DFT results

[LAK on r2SCAN geometries] amorphous-phase InGaZnO₄, In atom (with a share of the trapped electrons; neighbours O at 2.13, 2.20, 2.29 and 2.33 Å; nearest metal Zn at 2.66 Å; 1.62 Å from the defect) at an O vacancy (charge 0; the missing O was bonded to 1 In, 2 Ga and 1 Zn; nearest metals In at 1.6 Å, Zn at 2.0 Å, Ga at 2.3 Å, Ga at 2.5 Å and Ga at 2.8 Å) (remark: such values missed their lab check, which had only other elements; a learned potential made the glass): quadrupole coupling C_Q of ¹¹⁵In = -149 MHz, field-gradient asymmetry η = 0.44